Relaxed structures from a DFT study of these cases:
- H2 adsorbed on amorphous Al2O3 with 7.2 OH per nm², carrying the product of O-H* + RuCp2 → O-Ru(C5H5)* + CpH
- the reaction Ru(C5H5)* + H2 → RuH(C5H5)* + H* (with that H on an atom that held the fragment) on amorphous Al2O3 with 7.2 OH per nm², carrying the product of O-H* + RuCp2 → O-Ru(C5H5)* + CpH
- the reaction Ru(C5H5)* + H2 → RuH* + CpH on amorphous Al2O3 with 7.2 OH per nm², carrying the product of O-H* + RuCp2 → O-Ru(C5H5)* + CpH

They can include metastable forms and reference structures, such as a clean host or a free molecule. Learned potentials proposed many of the starting structures, and made any amorphous part.

A slab (Al36C5H18O61Ru), relaxed in r2SCAN+rVV10 with the first 52 atoms held:
121
Lattice="10.3634 0 0 -0.0736 10.699 0 0 0 27.5" pbc="T T F"
H 0.559 4.656 6
H 9.607 0.713 6.198
H 5.632 10.403 6.731
O 0.467 5.129 6.828
O 9.748 10.666 6.761
H 9.216 6.821 7.071
O 5.081 10.394 7.52
H 5.85 3.325 7.611
H 1.074 0.032 7.696
O 8.667 6.339 7.703
O 9.895 2.857 7.856
O 7.309 9.059 7.923
O 7.394 1.112 8.008
O 5.21 2.731 8.013
O 2.407 3.369 8.13
Al 9.449 4.684 8.081
Al 1.776 5.05 8.104
O 2.843 6.349 8.106
Al 8.641 10.293 8.097
O 1.708 0.529 8.281
Al 1.059 2.227 8.485
Al 5.694 1.061 8.626
O 7.882 4.029 8.639
O 9.609 8.793 8.656
Al 8.473 2.212 8.85
Al 5.698 9.097 8.78
Al 8.071 7.672 8.858
O 3.776 9.044 9.201
Al 3.864 3.176 9.336
O 0.419 4.942 9.326
O 9.387 0.712 9.424
Al 3.141 7.388 9.432
O 4.031 1.361 9.509
O 6.329 7.542 9.528
Al 2.936 10.63 9.5
O 5.972 10.427 9.972
Al 6.879 4.149 10.114
O 0.801 2.328 10.245
O 5.134 4.168 10.174
Al 10.305 8.272 10.16
O 1.593 7.613 10.329
O 9.011 7.104 10.36
O 7.605 2.534 10.503
O 2.728 4.054 10.619
Al 0.226 0.58 10.739
O 4.096 6.629 10.674
Al 0.954 4.024 10.782
O 1.936 10.629 10.955
O 7.274 5.504 11.122
Al 5.875 6.843 11.183
O 9.971 9.604 11.252
Al 4.009 4.947 11.604
Al 5.888 10.122 11.637
Al 8.894 5.936 11.699
O 10.055 4.563 11.941
Al 8.02 1.821 12.084
Al 1.993 7.273 12.085
O 9.732 1.312 12.213
O 6.368 8.446 12.185
O 4.385 10.541 12.485
O 6.86 0.584 12.576
O 2.489 5.656 12.577
O 5.236 5.954 12.625
O 0.276 7.422 12.66
Al 2.547 10.41 12.698
O 4.534 3.527 12.752
Al 10.101 9.124 12.897
O 2.728 8.548 13.069
O 7.66 3.151 13.157
O 2.342 1.419 13.364
O 8.611 5.929 13.51
O 0.865 10.243 13.541
Al 0.364 1.216 13.74
Al 6.041 3.372 13.735
Al 9.672 4.358 13.809
Al 3.494 2.609 13.853
Al 7.07 8.492 13.864
O 8.816 8.597 13.94
Al 5.351 0.224 14.013
O 0.354 2.95 14.204
Al 2.265 5.374 14.323
Al 5.114 6.147 14.331
O 5.115 1.925 14.542
O 0.545 5.524 14.543
Al 9.953 7.045 14.456
H 1.228 3.261 14.607
O 6.598 9.965 14.745
O 2.7 3.789 14.826
O 6.484 7.138 14.801
O 6.039 4.712 14.915
O 3.486 6.6 14.889
Al 2.838 8.365 14.946
O 3.873 10.015 14.891
O 9.379 0.972 14.963
Al 7.639 5.641 15.09
O 0.969 8.062 15.176
O 8.642 4.148 15.339
Al 8.019 0.037 15.657
Al 8.902 2.494 15.939
O 8.844 6.756 15.944
H 3.898 10.163 15.852
H 0.76 8.49 16.015
O 7.355 1.601 16.214
H 8.549 7.606 16.332
O 3.004 8.659 16.701
Ru 5.401 1.989 16.762
O 8.429 9.476 16.763
H 2.477 1.926 16.955
O 9.973 2.474 17.289
H 2.865 7.926 17.301
C 3.393 2.005 17.524
H 3.782 4.197 17.509
H 8.893 9.741 17.559
H 10.222 3.297 17.706
C 4.072 3.211 17.843
H 3.839 10.568 17.974
C 4.156 0.921 18.072
C 5.234 2.886 18.64
C 5.282 1.469 18.787
H 5.958 3.589 19.027
H 6.045 0.905 19.302

A slab (Al36C5H20O61Ru), relaxed in r2SCAN+rVV10 with the first 52 atoms held:
123
Lattice="10.3634 0 0 -0.0736 10.699 0 0 0 27.5" pbc="T T F"
H 0.559 4.656 6
H 9.607 0.713 6.198
H 5.632 10.403 6.731
O 0.467 5.129 6.828
O 9.748 10.666 6.761
H 9.216 6.821 7.071
O 5.081 10.394 7.52
H 5.85 3.325 7.611
H 1.074 0.032 7.696
O 8.667 6.339 7.703
O 9.895 2.857 7.856
O 7.309 9.059 7.923
O 7.394 1.112 8.008
O 5.21 2.731 8.013
O 2.407 3.369 8.13
Al 9.449 4.684 8.081
Al 1.776 5.05 8.104
O 2.843 6.349 8.106
Al 8.641 10.293 8.097
O 1.708 0.529 8.281
Al 1.059 2.227 8.485
Al 5.694 1.061 8.626
O 7.882 4.029 8.639
O 9.609 8.793 8.656
Al 8.473 2.212 8.85
Al 5.698 9.097 8.78
Al 8.071 7.672 8.858
O 3.776 9.044 9.201
Al 3.864 3.176 9.336
O 0.419 4.942 9.326
O 9.387 0.712 9.424
Al 3.141 7.388 9.432
O 4.031 1.361 9.509
O 6.329 7.542 9.528
Al 2.936 10.63 9.5
O 5.972 10.427 9.972
Al 6.879 4.149 10.114
O 0.801 2.328 10.245
O 5.134 4.168 10.174
Al 10.305 8.272 10.16
O 1.593 7.613 10.329
O 9.011 7.104 10.36
O 7.605 2.534 10.503
O 2.728 4.054 10.619
Al 0.226 0.58 10.739
O 4.096 6.629 10.674
Al 0.954 4.024 10.782
O 1.936 10.629 10.955
O 7.274 5.504 11.122
Al 5.875 6.843 11.183
O 9.971 9.604 11.252
Al 4.009 4.947 11.604
Al 5.886 10.122 11.637
Al 8.894 5.936 11.699
O 10.057 4.564 11.943
Al 8.018 1.82 12.084
Al 1.995 7.274 12.086
O 9.732 1.312 12.214
O 6.367 8.447 12.185
O 4.384 10.543 12.485
O 6.859 0.583 12.577
O 2.49 5.656 12.577
O 5.236 5.953 12.625
O 0.278 7.424 12.661
Al 2.547 10.411 12.698
O 4.532 3.527 12.753
Al 10.102 9.125 12.896
O 2.731 8.548 13.07
O 7.655 3.149 13.157
O 2.338 1.422 13.361
O 8.613 5.931 13.509
O 0.866 10.243 13.541
Al 0.365 1.215 13.74
Al 6.038 3.373 13.735
Al 9.678 4.365 13.81
Al 3.492 2.609 13.853
Al 7.07 8.494 13.864
O 8.816 8.598 13.938
Al 5.35 0.226 14.012
O 0.351 2.95 14.21
Al 2.267 5.375 14.322
Al 5.115 6.147 14.33
O 5.111 1.927 14.543
O 0.548 5.529 14.545
Al 9.954 7.05 14.458
H 1.227 3.261 14.611
O 6.594 9.966 14.746
O 2.696 3.788 14.826
O 6.485 7.138 14.8
O 6.04 4.712 14.914
O 3.487 6.598 14.887
Al 2.842 8.365 14.947
O 3.867 10.022 14.892
O 9.381 0.968 14.965
Al 7.64 5.643 15.088
O 0.972 8.068 15.181
O 8.645 4.152 15.339
Al 8.014 0.038 15.657
Al 8.905 2.496 15.929
O 8.843 6.76 15.943
H 3.894 10.171 15.853
H 0.752 8.519 16.005
O 7.356 1.608 16.207
H 8.545 7.61 16.329
O 3.028 8.645 16.703
Ru 5.41 2.014 16.763
O 8.411 9.474 16.764
H 2.492 2.044 16.972
H 0.774 0.245 17.347
O 9.98 2.468 17.277
H 2.896 7.906 17.295
H 1.167 10.358 17.369
C 3.41 2.089 17.539
H 3.875 4.268 17.532
H 8.962 9.722 17.508
H 10.214 3.286 17.714
C 4.132 3.271 17.859
H 3.793 10.634 17.976
C 4.141 0.978 18.075
C 5.288 2.903 18.648
C 5.288 1.485 18.787
H 6.035 3.58 19.036
H 6.036 0.893 19.293

A slab (Al36C5H20O61Ru), relaxed in r2SCAN+rVV10 with the first 52 atoms held:
123
Lattice="10.3634 0 0 -0.0736 10.699 0 0 0 27.5" pbc="T T F"
H 0.559 4.656 6
H 9.607 0.713 6.198
H 5.632 10.403 6.731
O 0.467 5.129 6.828
O 9.748 10.666 6.761
H 9.216 6.821 7.071
O 5.081 10.394 7.52
H 5.85 3.325 7.611
H 1.074 0.032 7.696
O 8.667 6.339 7.703
O 9.895 2.857 7.856
O 7.309 9.059 7.923
O 7.394 1.112 8.008
O 5.21 2.731 8.013
O 2.407 3.369 8.13
Al 9.449 4.684 8.081
Al 1.776 5.05 8.104
O 2.843 6.349 8.106
Al 8.641 10.293 8.097
O 1.708 0.529 8.281
Al 1.059 2.227 8.485
Al 5.694 1.061 8.626
O 7.882 4.029 8.639
O 9.609 8.793 8.656
Al 8.473 2.212 8.85
Al 5.698 9.097 8.78
Al 8.071 7.672 8.858
O 3.776 9.044 9.201
Al 3.864 3.176 9.336
O 0.419 4.942 9.326
O 9.387 0.712 9.424
Al 3.141 7.388 9.432
O 4.031 1.361 9.509
O 6.329 7.542 9.528
Al 2.936 10.63 9.5
O 5.972 10.427 9.972
Al 6.879 4.149 10.114
O 0.801 2.328 10.245
O 5.134 4.168 10.174
Al 10.305 8.272 10.16
O 1.593 7.613 10.329
O 9.011 7.104 10.36
O 7.605 2.534 10.503
O 2.728 4.054 10.619
Al 0.226 0.58 10.739
O 4.096 6.629 10.674
Al 0.954 4.024 10.782
O 1.936 10.629 10.955
O 7.274 5.504 11.122
Al 5.875 6.843 11.183
O 9.971 9.604 11.252
Al 4.009 4.947 11.604
Al 5.888 10.122 11.637
Al 8.892 5.936 11.702
O 10.055 4.564 11.942
Al 8.022 1.82 12.084
Al 1.996 7.274 12.085
O 9.733 1.31 12.215
O 6.368 8.447 12.188
O 4.386 10.544 12.484
O 6.859 0.585 12.577
O 2.491 5.656 12.577
O 5.237 5.954 12.623
O 4.536 3.524 12.75
O 0.28 7.426 12.662
Al 2.549 10.412 12.696
Al 10.102 9.127 12.897
O 2.733 8.549 13.066
O 7.665 3.149 13.159
O 2.343 1.42 13.364
O 8.611 5.93 13.515
O 0.868 10.244 13.541
Al 0.366 1.216 13.741
Al 6.045 3.371 13.73
Al 9.67 4.361 13.811
Al 3.497 2.609 13.853
Al 7.072 8.491 13.866
O 8.818 8.601 13.939
Al 5.356 0.226 14.01
O 0.353 2.951 14.206
Al 2.269 5.375 14.323
Al 5.121 6.145 14.329
O 5.117 1.926 14.545
O 0.549 5.523 14.542
Al 9.96 7.046 14.451
H 1.227 3.263 14.607
O 6.601 9.967 14.747
O 2.702 3.789 14.827
O 6.488 7.138 14.809
O 6.042 4.708 14.905
O 3.493 6.598 14.887
Al 2.847 8.363 14.941
O 3.88 10.012 14.889
O 9.384 0.972 14.969
Al 7.642 5.645 15.116
O 0.982 8.061 15.172
O 8.647 4.151 15.347
Al 8.02 0.039 15.659
Al 8.908 2.496 15.94
O 8.863 6.771 15.942
H 3.914 10.155 15.85
H 0.793 8.442 16.039
O 7.359 1.606 16.216
H 8.568 7.625 16.323
O 3.012 8.645 16.701
Ru 5.406 1.984 16.769
O 8.419 9.48 16.774
H 2.48 2.016 16.958
O 9.976 2.477 17.293
H 2.933 7.893 17.287
H 6.608 5.175 17.384
C 3.396 2.035 17.531
H 8.923 9.746 17.545
H 3.866 4.211 17.616
H 6.996 5.772 17.612
H 10.222 3.303 17.707
C 4.121 3.201 17.903
H 3.763 10.563 17.891
C 4.118 0.902 18.029
C 5.267 2.798 18.689
C 5.263 1.376 18.768
H 6.009 3.454 19.12
H 6.003 0.761 19.256

A slab (Al36C5H18O61Ru), relaxed in r2SCAN+rVV10 with the first 52 atoms held:
121
Lattice="10.3634 0 0 -0.0736 10.699 0 0 0 27.5" pbc="T T F"
H 0.559 4.656 6
H 9.607 0.713 6.198
H 5.632 10.403 6.731
O 0.467 5.129 6.828
O 9.748 10.666 6.761
H 9.216 6.821 7.071
O 5.081 10.394 7.52
H 5.85 3.325 7.611
H 1.074 0.032 7.696
O 8.667 6.339 7.703
O 9.895 2.857 7.856
O 7.309 9.059 7.923
O 7.394 1.112 8.008
O 5.21 2.731 8.013
O 2.407 3.369 8.13
Al 9.449 4.684 8.081
Al 1.776 5.05 8.104
O 2.843 6.349 8.106
Al 8.641 10.293 8.097
O 1.708 0.529 8.281
Al 1.059 2.227 8.485
Al 5.694 1.061 8.626
O 7.882 4.029 8.639
O 9.609 8.793 8.656
Al 8.473 2.212 8.85
Al 5.698 9.097 8.78
Al 8.071 7.672 8.858
O 3.776 9.044 9.201
Al 3.864 3.176 9.336
O 0.419 4.942 9.326
O 9.387 0.712 9.424
Al 3.141 7.388 9.432
O 4.031 1.361 9.509
O 6.329 7.542 9.528
Al 2.936 10.63 9.5
O 5.972 10.427 9.972
Al 6.879 4.149 10.114
O 0.801 2.328 10.245
O 5.134 4.168 10.174
Al 10.305 8.272 10.16
O 1.593 7.613 10.329
O 9.011 7.104 10.36
O 7.605 2.534 10.503
O 2.728 4.054 10.619
Al 0.226 0.58 10.739
O 4.096 6.629 10.674
Al 0.954 4.024 10.782
O 1.936 10.629 10.955
O 7.274 5.504 11.122
Al 5.875 6.843 11.183
O 9.971 9.604 11.252
Al 4.009 4.947 11.604
Al 5.887 10.122 11.637
Al 8.894 5.936 11.699
O 10.056 4.564 11.941
Al 8.02 1.821 12.084
Al 1.995 7.275 12.086
O 9.732 1.312 12.214
O 6.369 8.447 12.186
O 4.385 10.543 12.487
O 6.86 0.583 12.576
O 2.491 5.657 12.578
O 5.236 5.953 12.625
O 0.278 7.424 12.661
Al 2.548 10.411 12.696
O 4.534 3.526 12.753
Al 10.102 9.126 12.897
O 2.73 8.549 13.069
O 7.657 3.15 13.156
O 2.343 1.419 13.365
O 8.613 5.93 13.509
O 0.866 10.245 13.54
Al 0.365 1.217 13.74
Al 6.041 3.373 13.736
Al 9.677 4.361 13.809
Al 3.495 2.609 13.855
Al 7.072 8.494 13.864
O 8.818 8.599 13.941
Al 5.354 0.225 14.013
O 0.356 2.951 14.202
Al 2.267 5.376 14.324
Al 5.116 6.148 14.331
O 5.115 1.926 14.545
O 0.548 5.526 14.544
Al 9.955 7.047 14.457
H 1.231 3.262 14.606
O 6.602 9.967 14.745
O 2.699 3.789 14.826
O 6.487 7.139 14.801
O 6.041 4.713 14.915
O 3.489 6.6 14.89
Al 2.841 8.366 14.946
O 3.881 10.011 14.894
O 9.383 0.974 14.965
Al 7.642 5.642 15.089
O 0.973 8.064 15.177
O 8.644 4.148 15.337
Al 8.023 0.037 15.658
Al 8.906 2.496 15.939
O 8.846 6.757 15.944
H 3.914 10.151 15.857
H 0.77 8.476 16.026
O 7.36 1.6 16.22
H 8.552 7.608 16.331
O 3.006 8.653 16.704
Ru 5.407 1.993 16.768
O 8.432 9.474 16.763
H 2.481 2.01 16.963
O 9.978 2.484 17.288
H 2.894 7.91 17.296
C 3.399 2.059 17.532
H 3.856 4.24 17.527
H 8.887 9.736 17.565
H 10.226 3.312 17.696
C 4.116 3.244 17.854
H 3.785 10.607 17.97
C 4.131 0.951 18.071
C 5.267 2.881 18.652
C 5.274 1.463 18.788
H 6.011 3.56 19.043
H 6.019 0.872 19.299

A slab (Al36C5H20O61Ru), relaxed in r2SCAN+rVV10 with the first 52 atoms held:
123
Lattice="10.3634 0 0 -0.0736 10.699 0 0 0 27.5" pbc="T T F"
H 0.559 4.656 6
H 9.607 0.713 6.198
H 5.632 10.403 6.731
O 0.467 5.129 6.828
O 9.748 10.666 6.761
H 9.216 6.821 7.071
O 5.081 10.394 7.52
H 5.85 3.325 7.611
H 1.074 0.032 7.696
O 8.667 6.339 7.703
O 9.895 2.857 7.856
O 7.309 9.059 7.923
O 7.394 1.112 8.008
O 5.21 2.731 8.013
O 2.407 3.369 8.13
Al 9.449 4.684 8.081
Al 1.776 5.05 8.104
O 2.843 6.349 8.106
Al 8.641 10.293 8.097
O 1.708 0.529 8.281
Al 1.059 2.227 8.485
Al 5.694 1.061 8.626
O 7.882 4.029 8.639
O 9.609 8.793 8.656
Al 8.473 2.212 8.85
Al 5.698 9.097 8.78
Al 8.071 7.672 8.858
O 3.776 9.044 9.201
Al 3.864 3.176 9.336
O 0.419 4.942 9.326
O 9.387 0.712 9.424
Al 3.141 7.388 9.432
O 4.031 1.361 9.509
O 6.329 7.542 9.528
Al 2.936 10.63 9.5
O 5.972 10.427 9.972
Al 6.879 4.149 10.114
O 0.801 2.328 10.245
O 5.134 4.168 10.174
Al 10.305 8.272 10.16
O 1.593 7.613 10.329
O 9.011 7.104 10.36
O 7.605 2.534 10.503
O 2.728 4.054 10.619
Al 0.226 0.58 10.739
O 4.096 6.629 10.674
Al 0.954 4.024 10.782
O 1.936 10.629 10.955
O 7.274 5.504 11.122
Al 5.875 6.843 11.183
O 9.971 9.604 11.252
Al 4.009 4.947 11.604
Al 5.886 10.122 11.637
Al 8.894 5.936 11.699
O 10.056 4.564 11.942
Al 8.019 1.82 12.084
Al 1.994 7.274 12.086
O 9.732 1.312 12.214
O 6.367 8.447 12.185
O 4.384 10.543 12.486
O 6.859 0.583 12.577
O 2.49 5.656 12.577
O 5.236 5.953 12.625
O 0.278 7.424 12.661
Al 2.547 10.411 12.698
O 4.532 3.527 12.753
Al 10.101 9.125 12.896
O 2.731 8.548 13.07
O 7.655 3.15 13.157
O 2.338 1.421 13.361
O 8.613 5.93 13.509
O 0.866 10.243 13.541
Al 0.364 1.215 13.74
Al 6.039 3.373 13.735
Al 9.678 4.364 13.81
Al 3.492 2.609 13.853
Al 7.069 8.494 13.864
O 8.816 8.598 13.938
Al 5.35 0.226 14.013
O 0.351 2.95 14.21
Al 2.267 5.375 14.322
Al 5.115 6.147 14.33
O 5.111 1.927 14.543
O 0.548 5.529 14.545
Al 9.954 7.05 14.458
H 1.227 3.261 14.611
O 6.594 9.965 14.746
O 2.696 3.788 14.826
O 6.485 7.138 14.8
O 6.04 4.712 14.914
O 3.487 6.598 14.887
Al 2.842 8.365 14.947
O 3.867 10.022 14.892
O 9.38 0.968 14.964
Al 7.64 5.643 15.088
O 0.971 8.068 15.18
O 8.645 4.151 15.339
Al 8.015 0.038 15.657
Al 8.904 2.496 15.929
O 8.843 6.759 15.943
H 3.894 10.171 15.852
H 0.75 8.523 16.002
O 7.356 1.607 16.207
H 8.545 7.61 16.329
O 3.028 8.645 16.702
Ru 5.41 2.015 16.763
O 8.412 9.474 16.764
H 2.491 2.046 16.971
O 9.979 2.467 17.277
H 2.891 7.907 17.296
H 0.78 0.247 17.353
H 1.171 10.359 17.372
C 3.409 2.091 17.538
H 3.873 4.27 17.528
H 8.964 9.722 17.508
H 10.215 3.285 17.713
C 4.131 3.274 17.856
H 3.793 10.637 17.976
C 4.14 0.981 18.075
C 5.285 2.907 18.647
C 5.287 1.489 18.786
H 6.033 3.584 19.034
H 6.035 0.898 19.293

A slab (Al36C5H20O61Ru), relaxed in r2SCAN+rVV10 with the first 52 atoms held:
123
Lattice="10.3634 0 0 -0.0736 10.699 0 0 0 27.5" pbc="T T F"
H 0.559 4.656 6
H 9.607 0.713 6.198
H 5.632 10.403 6.731
O 0.467 5.129 6.828
O 9.748 10.666 6.761
H 9.216 6.821 7.071
O 5.081 10.394 7.52
H 5.85 3.325 7.611
H 1.074 0.032 7.696
O 8.667 6.339 7.703
O 9.895 2.857 7.856
O 7.309 9.059 7.923
O 7.394 1.112 8.008
O 5.21 2.731 8.013
O 2.407 3.369 8.13
Al 9.449 4.684 8.081
Al 1.776 5.05 8.104
O 2.843 6.349 8.106
Al 8.641 10.293 8.097
O 1.708 0.529 8.281
Al 1.059 2.227 8.485
Al 5.694 1.061 8.626
O 7.882 4.029 8.639
O 9.609 8.793 8.656
Al 8.473 2.212 8.85
Al 5.698 9.097 8.78
Al 8.071 7.672 8.858
O 3.776 9.044 9.201
Al 3.864 3.176 9.336
O 0.419 4.942 9.326
O 9.387 0.712 9.424
Al 3.141 7.388 9.432
O 4.031 1.361 9.509
O 6.329 7.542 9.528
Al 2.936 10.63 9.5
O 5.972 10.427 9.972
Al 6.879 4.149 10.114
O 0.801 2.328 10.245
O 5.134 4.168 10.174
Al 10.305 8.272 10.16
O 1.593 7.613 10.329
O 9.011 7.104 10.36
O 7.605 2.534 10.503
O 2.728 4.054 10.619
Al 0.226 0.58 10.739
O 4.096 6.629 10.674
Al 0.954 4.024 10.782
O 1.936 10.629 10.955
O 7.274 5.504 11.122
Al 5.875 6.843 11.183
O 9.971 9.604 11.252
Al 4.009 4.947 11.604
Al 5.887 10.122 11.637
Al 8.892 5.936 11.702
O 10.055 4.564 11.942
Al 8.022 1.82 12.084
Al 1.997 7.274 12.085
O 9.733 1.31 12.215
O 6.368 8.447 12.187
O 4.386 10.544 12.484
O 6.86 0.584 12.577
O 2.492 5.656 12.577
O 5.237 5.954 12.623
O 4.536 3.525 12.75
O 0.281 7.427 12.663
Al 2.549 10.412 12.697
Al 10.102 9.128 12.897
O 2.734 8.549 13.066
O 7.665 3.149 13.159
O 2.343 1.421 13.365
O 8.611 5.93 13.515
O 0.868 10.244 13.541
Al 0.366 1.216 13.742
Al 6.045 3.371 13.731
Al 9.669 4.361 13.811
Al 3.497 2.61 13.853
Al 7.073 8.491 13.866
O 8.818 8.601 13.938
Al 5.356 0.226 14.01
O 0.352 2.95 14.207
Al 2.268 5.375 14.323
Al 5.121 6.145 14.328
O 5.117 1.926 14.544
O 0.548 5.522 14.542
Al 9.961 7.047 14.451
H 1.226 3.263 14.607
O 6.6 9.967 14.746
O 2.702 3.789 14.827
O 6.488 7.138 14.807
O 6.042 4.709 14.906
O 3.494 6.597 14.887
Al 2.848 8.363 14.94
O 3.878 10.014 14.889
O 9.383 0.971 14.969
Al 7.642 5.645 15.116
O 0.985 8.059 15.174
O 8.647 4.152 15.347
Al 8.019 0.039 15.66
Al 8.907 2.496 15.941
O 8.862 6.773 15.941
H 3.916 10.152 15.851
H 0.804 8.424 16.049
O 7.357 1.605 16.217
H 8.568 7.628 16.321
O 3.015 8.642 16.702
Ru 5.403 1.987 16.768
O 8.415 9.476 16.772
H 2.477 1.983 16.952
O 9.976 2.478 17.293
H 2.969 7.885 17.284
H 6.582 5.242 17.392
C 3.392 2.021 17.526
H 8.927 9.735 17.54
H 3.834 4.203 17.586
H 7.038 5.795 17.606
H 10.225 3.305 17.703
C 4.1 3.2 17.886
H 3.786 10.56 17.912
C 4.128 0.903 18.039
C 5.251 2.821 18.678
C 5.264 1.4 18.775
H 5.985 3.49 19.101
H 6.012 0.801 19.272

A slab (Al36C5H18O61Ru), relaxed in r2SCAN+rVV10 with the first 52 atoms held:
121
Lattice="10.3634 0 0 -0.0736 10.699 0 0 0 27.5" pbc="T T F"
H 0.559 4.656 6
H 9.607 0.713 6.198
H 5.632 10.403 6.731
O 0.467 5.129 6.828
O 9.748 10.666 6.761
H 9.216 6.821 7.071
O 5.081 10.394 7.52
H 5.85 3.325 7.611
H 1.074 0.032 7.696
O 8.667 6.339 7.703
O 9.895 2.857 7.856
O 7.309 9.059 7.923
O 7.394 1.112 8.008
O 5.21 2.731 8.013
O 2.407 3.369 8.13
Al 9.449 4.684 8.081
Al 1.776 5.05 8.104
O 2.843 6.349 8.106
Al 8.641 10.293 8.097
O 1.708 0.529 8.281
Al 1.059 2.227 8.485
Al 5.694 1.061 8.626
O 7.882 4.029 8.639
O 9.609 8.793 8.656
Al 8.473 2.212 8.85
Al 5.698 9.097 8.78
Al 8.071 7.672 8.858
O 3.776 9.044 9.201
Al 3.864 3.176 9.336
O 0.419 4.942 9.326
O 9.387 0.712 9.424
Al 3.141 7.388 9.432
O 4.031 1.361 9.509
O 6.329 7.542 9.528
Al 2.936 10.63 9.5
O 5.972 10.427 9.972
Al 6.879 4.149 10.114
O 0.801 2.328 10.245
O 5.134 4.168 10.174
Al 10.305 8.272 10.16
O 1.593 7.613 10.329
O 9.011 7.104 10.36
O 7.605 2.534 10.503
O 2.728 4.054 10.619
Al 0.226 0.58 10.739
O 4.096 6.629 10.674
Al 0.954 4.024 10.782
O 1.936 10.629 10.955
O 7.274 5.504 11.122
Al 5.875 6.843 11.183
O 9.971 9.604 11.252
Al 4.009 4.947 11.604
Al 5.887 10.121 11.636
Al 8.894 5.936 11.699
O 10.056 4.564 11.942
Al 8.018 1.821 12.084
Al 1.993 7.274 12.086
O 9.731 1.312 12.213
O 6.369 8.447 12.186
O 4.385 10.542 12.483
O 6.858 0.583 12.576
O 2.49 5.656 12.578
O 5.236 5.954 12.625
O 0.277 7.424 12.66
Al 2.548 10.411 12.698
O 4.533 3.527 12.753
Al 10.102 9.125 12.897
O 2.728 8.549 13.069
O 7.654 3.15 13.156
O 2.342 1.42 13.363
O 8.613 5.93 13.51
O 0.865 10.245 13.542
Al 0.364 1.217 13.739
Al 6.039 3.374 13.736
Al 9.678 4.362 13.81
Al 3.494 2.609 13.854
Al 7.071 8.494 13.864
O 8.818 8.599 13.942
Al 5.355 0.226 14.009
O 0.357 2.952 14.203
Al 2.268 5.375 14.324
Al 5.115 6.149 14.331
O 5.114 1.926 14.543
O 0.548 5.528 14.545
Al 9.954 7.048 14.458
H 1.231 3.262 14.608
O 6.6 9.967 14.745
O 2.7 3.79 14.828
O 6.486 7.139 14.801
O 6.039 4.713 14.915
O 3.487 6.602 14.889
Al 2.84 8.367 14.946
O 3.876 10.016 14.888
O 9.38 0.974 14.963
Al 7.64 5.641 15.089
O 0.97 8.066 15.178
O 8.644 4.148 15.338
Al 8.021 0.039 15.658
H 3.9 10.168 15.848
Al 8.904 2.495 15.939
O 8.844 6.756 15.944
H 0.753 8.509 16.007
O 7.358 1.602 16.22
H 8.55 7.605 16.333
O 3.011 8.663 16.7
Ru 5.401 1.985 16.765
O 8.433 9.476 16.762
H 2.479 1.925 16.956
O 9.98 2.476 17.285
H 2.853 7.936 17.303
C 3.394 2.001 17.526
H 3.789 4.194 17.517
H 8.872 9.741 17.572
H 10.229 3.299 17.702
C 4.076 3.207 17.847
H 3.838 10.563 17.971
C 4.156 0.915 18.071
C 5.237 2.877 18.646
C 5.281 1.46 18.79
H 5.96 3.577 19.035
H 6.043 0.894 19.305

A slab (Al36H14O61Ru), relaxed in r2SCAN+rVV10 with the first 52 atoms held:
112
Lattice="10.3634 0 0 -0.0736 10.699 0 0 0 27.5" pbc="T T F"
H 0.559 4.656 6
H 9.607 0.713 6.198
H 5.632 10.403 6.731
O 0.467 5.129 6.828
O 9.748 10.666 6.761
H 9.216 6.821 7.071
O 5.081 10.394 7.52
H 5.85 3.325 7.611
H 1.074 0.032 7.696
O 8.667 6.339 7.703
O 9.895 2.857 7.856
O 7.309 9.059 7.923
O 7.394 1.112 8.008
O 5.21 2.731 8.013
O 2.407 3.369 8.13
Al 9.449 4.684 8.081
Al 1.776 5.05 8.104
O 2.843 6.349 8.106
Al 8.641 10.293 8.097
O 1.708 0.529 8.281
Al 1.059 2.227 8.485
Al 5.694 1.061 8.626
O 7.882 4.029 8.639
O 9.609 8.793 8.656
Al 8.473 2.212 8.85
Al 5.698 9.097 8.78
Al 8.071 7.672 8.858
O 3.776 9.044 9.201
Al 3.864 3.176 9.336
O 0.419 4.942 9.326
O 9.387 0.712 9.424
Al 3.141 7.388 9.432
O 4.031 1.361 9.509
O 6.329 7.542 9.528
Al 2.936 10.63 9.5
O 5.972 10.427 9.972
Al 6.879 4.149 10.114
O 0.801 2.328 10.245
O 5.134 4.168 10.174
Al 10.305 8.272 10.16
O 1.593 7.613 10.329
O 9.011 7.104 10.36
O 7.605 2.534 10.503
O 2.728 4.054 10.619
Al 0.226 0.58 10.739
O 4.096 6.629 10.674
Al 0.954 4.024 10.782
O 1.936 10.629 10.955
O 7.274 5.504 11.122
Al 5.875 6.843 11.183
O 9.971 9.604 11.252
Al 4.009 4.947 11.604
Al 5.885 10.117 11.634
Al 8.894 5.936 11.703
O 10.054 4.562 11.942
Al 8.012 1.817 12.089
Al 1.991 7.266 12.086
O 9.73 1.314 12.209
O 6.376 8.455 12.2
O 4.39 10.543 12.486
O 6.86 0.565 12.589
O 2.49 5.649 12.58
O 5.231 5.966 12.622
O 4.54 3.528 12.745
O 0.271 7.419 12.659
Al 2.555 10.402 12.688
Al 10.113 9.124 12.898
O 2.727 8.546 13.062
O 7.628 3.13 13.165
O 2.343 1.42 13.334
O 8.62 5.927 13.517
O 0.878 10.245 13.534
Al 0.393 1.225 13.716
Al 3.481 2.618 13.819
Al 6.03 3.396 13.761
Al 9.69 4.362 13.816
Al 7.083 8.522 13.881
Al 5.381 0.218 14.009
O 8.83 8.627 13.961
O 0.377 2.957 14.186
Al 2.282 5.371 14.333
Al 5.127 6.188 14.326
O 5.092 1.926 14.532
O 0.561 5.524 14.548
Al 9.964 7.041 14.466
H 1.245 3.261 14.611
O 2.712 3.78 14.825
O 6.498 7.171 14.808
O 6.657 10.012 14.799
O 9.423 0.982 14.948
O 6.05 4.76 14.887
O 3.49 6.61 14.881
Al 2.836 8.362 14.945
O 3.93 9.988 14.885
Al 7.648 5.635 15.097
O 0.967 8.07 15.173
O 8.643 4.112 15.334
Al 8.105 10.653 15.681
O 8.861 6.729 15.942
H 3.948 10.07 15.86
Al 9.016 2.491 15.981
H 0.735 8.537 15.987
H 8.604 7.582 16.356
O 7.598 1.457 16.509
Ru 5.662 1.725 16.548
O 3.009 8.694 16.681
O 8.652 9.365 16.724
H 5.465 3.243 16.774
O 10.18 2.533 17.235
H 2.878 8.006 17.331
H 0.162 3.362 17.561
H 8.837 9.592 17.637
